Simulation summary

Within BEEF-vdW on rev-vdW-DF2 geometries, an ordered monolayer of the thiol C8H18S (R-SH → RS* + H*, R = octyl, H* on a surface anion) on clean monoclinic HfO2(001) (molecules packed at 3.79 per nm², 1 to a cell) (remark: not checked against measurements) is found to have a reaction energy per molecule relative to the uncoated surface and gas-phase molecules (negative = favorable) of -1.39 eV.